Relaxed structures from a DFT study of Ge on Al's site at the threading mixed (a+c) dislocation in AlN (P63mc)

They can include metastable forms and reference structures, such as a clean host or a free molecule. Learned potentials proposed many of the starting structures, and made any amorphous part.

The defect in the dipole's cell (Al335GeN336, charge +1), relaxed in r2SCAN:
672
Lattice="18.421 -18.8895 1.8583 18.7425 18.8895 -2.6399 0 0 9.9566" pbc="T T T"
N 22.89 11.658 -1.553
N 16.701 11.753 -1.483
Al 27.489 7.238 -1.392
N 19.824 11.703 -1.437
N 15.284 14.521 -1.386
Al 25.938 9.855 -1.267
N 18.452 14.428 -1.264
N 21.545 14.379 -1.293
Al 13.501 9.946 -1.151
Al 24.434 7.21 -1.078
Al 26.067 4.581 -1.037
Al 15.113 7.207 -1.001
Al 22.873 9.874 -1.005
Al 24.458 12.52 -1.025
N 20.372 17.1 -0.989
N 17.282 17.164 -0.989
Al 18.258 7.218 -0.888
Al 21.366 7.205 -0.913
Al 16.653 9.927 -0.949
Al 19.783 9.899 -0.9
Al 15.134 12.666 -0.948
Al 27.873 2.03 -0.774
Al 16.835 4.517 -0.798
Al 19.957 4.521 -0.769
Al 23.035 4.522 -0.84
Al 18.294 12.606 -0.808
Al 21.401 12.571 -0.833
Al 34.475 0.976 -0.659
Al 31.367 1.27 -0.714
Al 24.834 1.851 -0.67
Al 18.679 1.82 -0.577
Al 21.763 1.82 -0.599
Al 16.94 15.339 -0.622
Al 20.057 15.284 -0.591
Al 29.566 -0.496 -0.547
Al 23.586 -0.881 -0.377
Al 26.654 -0.806 -0.388
N 31.931 4.681 -0.271
Al 18.89 18.008 -0.289
Al 25.459 -3.568 -0.101
Al 9.436 0.452 -0.077
Al 33.463 3.687 -0.073
N 30.397 -4.275 -0.017
Al 6.545 0.774 0.048
N 7.096 4.415 -0.016
Al 28.649 -3.47 0.117
Al 3.486 0.862 0.054
Al 27.194 -6.248 0.193
Al 13.18 -3.682 0.238
N 8.84 7.103 0.306
Al 5.433 3.535 0.386
N 29.041 4.609 0.373
N 10.376 4.271 0.481
N 27.462 7.233 0.488
N 10.412 9.924 0.463
Al 30.361 -6.126 0.55
N 8.716 -4.669 0.632
Al 8.622 3.433 0.601
N 25.905 9.872 0.618
Al 11.77 -6.371 0.716
Al 7.201 6.208 0.703
N 11.969 7.12 0.656
N 7.172 -7.28 0.791
Al 30.596 3.778 0.793
N 26.069 4.555 0.843
N 24.422 7.207 0.809
N 13.523 9.953 0.766
N 32.612 -1.564 0.873
Al 29.038 6.38 0.921
N 15.128 7.197 0.912
N 22.852 9.887 0.888
N 24.412 12.555 0.863
Al 10.257 -9.016 0.987
Al 10.271 -3.875 1.001
N 13.68 4.412 0.965
Al 10.367 6.125 1.045
N 18.27 7.212 1.016
N 21.368 7.202 0.983
N 16.663 9.932 0.959
N 19.778 9.908 1
N 15.152 12.685 0.962
Al 32.208 -3.403 1.072
N 27.921 1.952 1.109
N 16.856 4.496 1.11
N 19.976 4.507 1.131
N 23.05 4.507 1.052
Al 27.478 8.998 1.05
N 18.282 12.626 1.094
N 21.37 12.597 1.063
Al 8.743 -6.415 1.204
N 5.814 -4.578 1.16
N 34.465 1.046 1.248
N 31.36 1.472 1.182
N 24.865 1.824 1.228
Al 11.942 8.975 1.199
N 29.551 -0.54 1.326
N 12.5 1.609 1.329
N 15.607 1.761 1.315
N 18.703 1.801 1.326
N 21.79 1.802 1.301
Al 25.987 6.344 1.318
N 20.008 15.32 1.31
N 16.902 15.366 1.283
Al 27.634 3.744 1.409
Al 13.559 6.259 1.419
Al 24.409 8.984 1.372
Al 13.52 11.787 1.359
N 7.786 -1.972 1.493
N 20.529 -0.908 1.537
N 23.611 -0.901 1.523
N 26.67 -0.839 1.507
Al 12.164 3.438 1.542
Al 22.929 6.307 1.545
Al 15.078 9.025 1.458
Al 21.33 8.992 1.55
Al 22.906 11.652 1.535
N 4.713 -1.838 1.595
N 11.314 -1.338 1.63
N 14.352 -0.999 1.637
N 17.442 -0.92 1.572
Al 34.248 -0.796 1.584
Al 24.616 3.633 1.644
Al 16.715 6.316 1.596
Al 19.838 6.314 1.633
Al 18.22 9.017 1.577
Al 16.689 11.733 1.586
Al 19.823 11.69 1.641
N 18.843 18.05 1.608
N 22.323 -14.389 1.711
N 19.21 -14.34 1.729
Al 7.377 -3.753 1.724
N 22.353 -3.619 1.741
Al 31.309 -0.5 1.718
Al 15.323 3.582 1.718
Al 15.256 14.465 1.675
N 19.251 -3.615 1.761
N 25.486 -3.594 1.807
N 9.41 0.483 1.786
Al 18.451 3.614 1.776
Al 21.549 3.612 1.754
N 33.388 3.794 1.792
Al 18.433 14.395 1.809
Al 21.534 14.355 1.79
Al 18.829 -17.985 1.936
N 16.173 -14.268 1.901
N 20.938 -11.686 1.878
N 24.084 -11.735 1.934
N 22.556 -9.019 1.941
N 20.947 -6.317 1.883
N 24.073 -6.321 1.923
N 16.179 -3.636 1.869
N 6.552 0.814 1.938
Al 23.366 0.916 1.942
Al 26.453 0.991 1.877
Al 29.515 1.328 1.893
N 17.844 -11.643 1.983
N 19.438 -8.99 1.967
N 17.85 -6.308 1.969
Al 4.384 -3.648 1.971
N 28.67 -3.476 2.013
Al 14.128 0.832 2.011
N 3.5 0.894 1.953
Al 17.198 0.897 1.993
Al 20.281 0.906 1.978
Al 33.018 2.017 2.028
N 16.351 -8.978 2.142
N 25.701 -9.025 2.063
N 27.223 -6.26 2.103
N 13.154 -3.762 2.105
Al 17.273 17.119 2.085
Al 20.352 17.069 2.086
Al 20.738 -15.301 2.213
N 14.784 -6.343 2.193
Al 19.021 -1.802 2.213
Al 22.105 -1.802 2.189
Al 25.194 -1.767 2.2
Al 28.281 -1.642 2.19
Al 11.171 0.52 2.174
Al 17.682 -15.265 2.305
N 14.785 -11.607 2.267
Al 15.949 -1.825 2.286
Al 9.477 -1.48 2.328
Al 6.334 -1.021 2.272
Al 3.231 -0.928 2.325
N 5.451 3.57 2.293
Al 22.481 -12.618 2.427
Al 20.821 -4.506 2.384
Al 23.941 -4.499 2.407
Al 12.897 -1.971 2.396
Al 19.385 -12.581 2.458
Al 20.992 -9.901 2.519
N 13.276 -8.977 2.464
Al 19.413 -7.196 2.532
Al 22.514 -7.211 2.502
N 30.41 -6.125 2.473
Al 17.746 -4.504 2.46
N 8.633 3.435 2.49
Al 17.912 -9.874 2.63
Al 24.112 -9.93 2.561
Al 25.653 -7.196 2.607
N 11.72 -6.349 2.595
Al 27.118 -4.416 2.555
Al 8.187 1.592 2.645
N 30.447 3.718 2.572
N 7.228 6.226 2.612
Al 16.338 -12.532 2.665
N 11.746 -11.608 2.697
Al 16.352 -7.197 2.702
Al 14.722 -4.55 2.659
Al 5.104 1.74 2.651
Al 2.02 1.798 2.653
Al 27.252 -9.944 2.755
N 10.145 -3.67 2.773
N 28.97 6.351 2.802
Al 14.853 -9.846 2.897
N 10.213 -9.004 2.868
Al 28.804 -7.117 2.867
Al 31.974 4.623 2.863
N 27.43 8.973 2.935
Al 13.302 -7.207 3.021
N 32.164 -3.41 2.956
Al 7.102 4.375 3.047
N 10.422 6.127 2.967
Al 13.322 -12.464 3.084
N 8.69 -6.369 3.083
Al 11.705 -4.557 3.107
Al 30.432 -4.295 3.067
N 11.977 8.965 3.115
N 25.934 6.311 3.204
Al 11.796 -9.852 3.285
N 27.535 3.676 3.275
N 13.586 6.245 3.329
N 24.372 8.966 3.261
N 13.546 11.798 3.276
N 12.144 3.449 3.434
N 22.89 6.282 3.44
Al 8.813 7.09 3.367
N 15.095 9.024 3.368
N 21.312 8.985 3.446
N 22.889 11.657 3.425
Al 10.265 -7.25 3.457
N 34.216 -0.759 3.474
N 24.554 3.592 3.537
Al 29.106 4.609 3.493
N 16.711 6.303 3.502
N 19.816 6.297 3.533
N 18.218 9.017 3.481
Al 10.385 9.914 3.525
N 19.824 11.704 3.541
N 16.701 11.753 3.495
N 7.279 -3.67 3.59
N 31.299 -0.497 3.586
N 15.302 3.561 3.625
Al 10.425 4.299 3.567
Al 27.491 7.231 3.586
N 15.284 14.522 3.592
Al 8.833 -4.629 3.749
N 18.419 3.589 3.68
N 21.504 3.58 3.653
Al 11.952 7.128 3.716
Al 25.938 9.853 3.711
N 18.452 14.429 3.714
N 21.545 14.379 3.685
N 18.835 -17.947 3.837
N 23.32 0.877 3.843
N 26.413 0.947 3.779
N 29.491 1.298 3.774
Al 13.501 9.947 3.827
Al 7.219 -7.263 3.888
N 4.317 -3.603 3.863
Al 32.624 -1.645 3.94
N 14.101 0.797 3.906
N 17.163 0.863 3.892
N 20.239 0.872 3.878
N 33.011 2.053 3.907
Al 26.065 4.58 3.941
Al 24.433 7.21 3.901
N 11.152 0.551 4.049
Al 13.657 4.454 4.026
Al 15.112 7.207 3.977
Al 16.653 9.927 4.029
Al 22.872 9.874 3.974
Al 24.458 12.519 3.953
Al 15.134 12.666 4.03
N 20.372 17.1 3.989
N 17.282 17.167 3.99
N 20.745 -15.272 4.115
N 18.98 -1.837 4.112
N 22.068 -1.835 4.09
N 25.164 -1.805 4.103
N 28.249 -1.695 4.085
Al 23.033 4.522 4.137
Al 18.258 7.218 4.09
Al 21.365 7.205 4.065
Al 19.783 9.9 4.079
Al 21.401 12.571 4.145
N 17.666 -15.228 4.198
N 15.908 -1.865 4.182
N 9.421 -1.382 4.23
N 6.275 -0.968 4.175
N 3.175 -0.882 4.225
Al 31.357 1.286 4.249
Al 27.865 2.027 4.203
Al 16.835 4.517 4.18
Al 19.956 4.521 4.209
Al 18.294 12.606 4.17
N 22.49 -12.596 4.33
Al 5.828 -4.601 4.256
N 20.792 -4.529 4.284
N 23.927 -4.521 4.315
N 12.879 -2.026 4.275
Al 34.473 0.98 4.314
Al 24.832 1.85 4.307
N 19.377 -12.562 4.354
N 20.984 -9.895 4.418
N 19.387 -7.207 4.429
N 22.505 -7.218 4.406
N 17.704 -4.534 4.353
Al 29.57 -0.505 4.419
Al 12.502 1.674 4.399
Al 15.59 1.792 4.39
Al 18.679 1.82 4.402
Al 21.762 1.82 4.379
Al 16.94 15.34 4.356
Al 20.058 15.284 4.387
N 16.311 -12.512 4.548
N 17.886 -9.871 4.522
N 24.122 -9.924 4.469
N 25.664 -7.206 4.52
N 14.66 -4.588 4.543
N 27.12 -4.447 4.471
N 8.134 1.654 4.536
Al 17.357 -17.04 4.569
N 16.308 -7.215 4.591
Al 7.734 -2.046 4.591
Al 17.424 -0.895 4.649
Al 20.506 -0.89 4.614
Al 23.586 -0.881 4.601
Al 26.655 -0.808 4.589
N 1.971 1.841 4.553
N 5.06 1.787 4.55
N 27.28 -9.952 4.672
Al 4.686 -1.872 4.673
Al 11.286 -1.215 4.725
Al 14.338 -0.955 4.712
N 31.89 4.663 4.738
Al 18.891 18.008 4.69
Al 19.251 -14.373 4.814
Al 22.348 -14.418 4.785
N 14.81 -9.86 4.782
N 28.838 -7.131 4.786
Al 19.237 -3.596 4.839
Al 22.331 -3.601 4.815
N 13.244 -7.238 4.905
Al 25.459 -3.569 4.877
Al 9.436 0.452 4.901
Al 33.428 3.699 4.892
Al 16.22 -14.308 4.993
N 13.268 -12.497 4.954
Al 20.956 -11.698 4.956
Al 24.081 -11.748 5.003
Al 19.451 -8.986 5.049
Al 22.552 -9.016 5.016
Al 20.94 -6.303 4.961
Al 24.054 -6.307 4.996
N 11.621 -4.638 4.976
N 30.398 -4.273 4.962
Al 16.177 -3.607 4.954
Al 6.545 0.774 5.027
Al 3.486 0.862 5.032
N 7.095 4.415 4.963
Al 17.885 -11.655 5.072
Al 25.681 -9.026 5.13
Al 17.856 -6.292 5.053
Al 28.648 -3.471 5.094
N 11.748 -9.881 5.166
Al 16.381 -8.971 5.232
Al 27.194 -6.248 5.171
Al 13.18 -3.683 5.216
N 10.207 -7.284 5.337
Al 14.805 -6.319 5.288
N 8.84 7.103 5.284
Al 14.843 -11.619 5.366
Al 5.432 3.535 5.364
N 29.027 4.589 5.362
N 10.412 9.923 5.442
Al 30.361 -6.126 5.528
N 10.376 4.271 5.459
N 27.459 7.229 5.466
Al 13.318 -8.982 5.558
N 8.716 -4.67 5.61
Al 8.621 3.433 5.579
N 11.969 7.12 5.634
N 25.905 9.871 5.597
Al 11.769 -6.374 5.694
Al 30.584 3.74 5.741
Al 7.201 6.208 5.681
N 13.523 9.952 5.744
Al 11.789 -11.621 5.792
N 7.172 -7.281 5.769
N 26.057 4.555 5.823
N 24.42 7.208 5.788
N 24.412 12.555 5.841
N 32.616 -1.563 5.85
N 13.68 4.412 5.943
Al 29.035 6.371 5.888
N 15.128 7.197 5.89
N 16.663 9.932 5.937
N 22.852 9.887 5.866
N 15.152 12.684 5.94
Al 10.257 -9.021 5.966
Al 10.271 -3.878 5.979
Al 32.207 -3.405 6.047
N 23.046 4.508 6.031
Al 10.367 6.125 6.023
N 18.269 7.212 5.994
N 21.367 7.202 5.961
Al 27.478 8.996 6.027
N 19.778 9.908 5.978
N 21.369 12.597 6.042
N 5.814 -4.579 6.138
N 27.915 1.945 6.092
N 16.856 4.496 6.088
N 19.975 4.507 6.109
N 18.282 12.626 6.073
Al 8.743 -6.417 6.183
N 34.457 1.056 6.227
N 31.328 1.52 6.153
N 24.862 1.823 6.206
Al 11.942 8.975 6.177
N 29.557 -0.563 6.296
N 12.5 1.609 6.307
N 15.607 1.761 6.294
N 18.703 1.801 6.304
N 21.789 1.802 6.28
Al 25.985 6.344 6.296
Al 13.52 11.787 6.337
N 20.008 15.321 6.288
N 16.901 15.366 6.261
Al 27.617 3.739 6.379
Al 13.559 6.259 6.397
Al 15.078 9.025 6.436
Al 24.408 8.984 6.35
N 17.311 -16.999 6.467
N 7.786 -1.972 6.471
N 20.529 -0.908 6.515
N 23.611 -0.901 6.501
N 26.672 -0.841 6.486
Al 12.164 3.438 6.52
Al 22.927 6.307 6.523
Al 21.33 8.992 6.528
Al 22.906 11.652 6.513
N 4.713 -1.839 6.573
N 11.314 -1.338 6.609
N 14.352 -0.999 6.615
N 17.442 -0.92 6.55
Al 34.249 -0.795 6.563
Al 24.609 3.633 6.623
Al 16.715 6.316 6.575
Al 19.838 6.314 6.611
Al 18.219 9.017 6.556
Al 16.689 11.733 6.564
Al 19.823 11.69 6.62
N 18.842 18.051 6.587
N 22.322 -14.389 6.689
N 19.206 -14.341 6.709
Al 7.377 -3.753 6.702
N 19.251 -3.615 6.739
N 22.353 -3.619 6.719
Al 31.311 -0.515 6.696
Al 15.323 3.582 6.697
Al 21.546 3.612 6.732
Al 15.255 14.465 6.653
N 16.179 -3.636 6.848
N 25.486 -3.595 6.785
N 9.41 0.483 6.765
Al 18.45 3.614 6.755
N 33.401 3.801 6.805
Al 18.433 14.395 6.787
Al 21.533 14.355 6.768
Al 18.828 -17.985 6.913
N 16.156 -14.273 6.882
N 20.937 -11.686 6.856
N 24.084 -11.735 6.912
N 19.437 -8.991 6.945
N 22.556 -9.019 6.92
N 17.85 -6.308 6.947
N 20.947 -6.317 6.862
N 24.073 -6.321 6.901
Al 4.384 -3.648 6.949
N 6.552 0.814 6.916
N 3.5 0.893 6.931
Al 23.364 0.916 6.92
Al 26.445 0.987 6.859
Al 29.487 1.269 6.856
N 17.843 -11.644 6.963
N 25.7 -9.026 7.041
N 28.668 -3.481 6.992
Al 14.128 0.832 6.989
Al 17.198 0.897 6.971
Al 20.28 0.906 6.956
Al 33.011 2 7.012
N 16.351 -8.979 7.121
N 27.222 -6.261 7.081
N 13.154 -3.762 7.084
Al 17.273 17.119 7.064
Al 20.352 17.069 7.065
Al 20.735 -15.301 7.19
N 14.782 -11.608 7.249
N 14.783 -6.343 7.172
Al 19.021 -1.802 7.191
Al 22.105 -1.802 7.167
Al 25.194 -1.768 7.178
Al 28.28 -1.651 7.172
Al 11.17 0.52 7.152
Al 17.672 -15.265 7.274
Al 15.949 -1.824 7.264
Al 9.478 -1.481 7.306
Al 6.334 -1.022 7.25
Al 3.232 -0.929 7.303
N 5.452 3.569 7.271
Al 19.384 -12.581 7.436
Al 22.481 -12.618 7.405
N 13.274 -8.977 7.442
Al 17.746 -4.504 7.438
Al 20.821 -4.506 7.362
Al 23.941 -4.499 7.386
Al 12.897 -1.971 7.374
Al 20.992 -9.901 7.497
Al 24.112 -9.93 7.539
Al 19.413 -7.196 7.51
Al 22.514 -7.211 7.48
N 30.41 -6.126 7.451
Al 27.117 -4.419 7.534
N 8.633 3.435 7.468
Al 16.334 -12.533 7.635
Al 17.911 -9.874 7.607
Al 25.653 -7.196 7.585
N 11.719 -6.349 7.573
Al 14.722 -4.55 7.637
Al 8.187 1.592 7.623
Al 5.105 1.739 7.629
Al 2.021 1.797 7.631
N 30.464 3.783 7.551
N 7.228 6.226 7.59
N 11.74 -11.608 7.675
Al 27.252 -9.945 7.733
Al 16.352 -7.197 7.679
N 10.212 -9.004 7.847
Al 28.804 -7.118 7.845
N 10.145 -3.669 7.751
Ge 31.987 4.654 7.822
N 28.972 6.364 7.774
Al 14.851 -9.847 7.871
N 32.163 -3.41 7.932
N 10.422 6.127 7.946
N 27.431 8.977 7.912
Al 13.309 -12.486 8.014
Al 13.301 -7.207 7.998
Al 30.432 -4.297 8.045
Al 7.102 4.375 8.025
N 8.69 -6.369 8.062
Al 11.705 -4.557 8.085
N 11.977 8.965 8.094
N 27.543 3.68 8.246
N 25.937 6.312 8.183
N 24.373 8.967 8.24
Al 11.794 -9.854 8.258
N 13.586 6.245 8.308
Al 8.813 7.09 8.345
N 15.095 9.024 8.347
N 13.545 11.798 8.254
Al 10.264 -7.251 8.434
N 12.144 3.449 8.412
N 22.891 6.282 8.418
N 21.312 8.985 8.425
N 34.215 -0.759 8.451
N 24.557 3.592 8.515
Al 10.425 4.299 8.546
Al 29.084 4.638 8.476
N 16.712 6.303 8.48
N 19.816 6.297 8.512
N 18.218 9.017 8.459
Al 10.385 9.914 8.503
N 7.279 -3.67 8.568
N 31.298 -0.5 8.558
N 15.302 3.562 8.603
N 21.505 3.581 8.632
Al 8.833 -4.629 8.727
N 29.501 1.309 8.737
N 18.419 3.589 8.659
Al 11.952 7.128 8.694
N 18.834 -17.947 8.816
N 4.317 -3.603 8.841
N 23.322 0.878 8.821
N 26.417 0.951 8.758
Al 7.219 -7.264 8.866
Al 32.624 -1.647 8.922
N 14.101 0.798 8.884
N 17.163 0.863 8.871
N 20.239 0.872 8.857
N 33.01 2.051 8.882
N 11.152 0.551 9.028
Al 13.658 4.454 9.004
N 20.747 -15.274 9.092
N 18.981 -1.836 9.091
N 22.068 -1.835 9.069
N 25.165 -1.803 9.08
N 28.252 -1.691 9.065
N 17.666 -15.229 9.171
Al 5.828 -4.601 9.235
N 15.908 -1.864 9.161
N 9.422 -1.382 9.208
N 6.275 -0.969 9.153
N 3.175 -0.882 9.203
N 19.379 -12.563 9.332
N 22.49 -12.596 9.308
N 17.704 -4.533 9.332
N 20.792 -4.529 9.262
N 23.927 -4.52 9.293
N 12.879 -2.025 9.253
N 20.984 -9.895 9.397
N 24.122 -9.924 9.447
N 19.387 -7.207 9.407
N 22.505 -7.218 9.384
N 27.121 -4.446 9.45
Al 12.502 1.674 9.377
Al 15.59 1.792 9.368
Al 17.36 -17.04 9.549
N 16.313 -12.509 9.523
N 17.887 -9.869 9.5
N 25.664 -7.206 9.499
N 14.661 -4.587 9.521
N 8.134 1.654 9.514
N 1.971 1.841 9.531
N 5.06 1.786 9.528
N 27.28 -9.953 9.65
N 16.308 -7.212 9.568
Al 7.735 -2.046 9.569
Al 17.425 -0.895 9.628
Al 20.506 -0.89 9.592
Al 4.686 -1.872 9.651
Al 11.286 -1.215 9.703
Al 14.339 -0.954 9.69
Al 19.256 -14.374 9.79
Al 22.349 -14.419 9.763
N 14.81 -9.855 9.758
N 28.838 -7.131 9.764
Al 19.237 -3.596 9.817
Al 22.331 -3.601 9.793
N 13.273 -12.475 9.92
Al 20.957 -11.698 9.935
N 13.245 -7.235 9.882
Al 20.94 -6.303 9.94
Al 16.178 -3.607 9.932
Al 16.256 -14.296 9.984
Al 17.891 -11.652 10.049
Al 24.082 -11.748 9.981
Al 19.452 -8.985 10.027
Al 22.552 -9.016 9.994
Al 17.857 -6.291 10.031
Al 24.055 -6.307 9.974
N 11.621 -4.636 9.954
N 11.752 -9.876 10.141
Al 25.681 -9.026 10.108
Al 16.384 -8.967 10.21
Al 14.869 -11.602 10.346
N 10.208 -7.281 10.314
Al 14.805 -6.316 10.266
Al 13.32 -8.975 10.537
Al 11.774 -11.599 10.783
N 17.311 -16.997 11.445
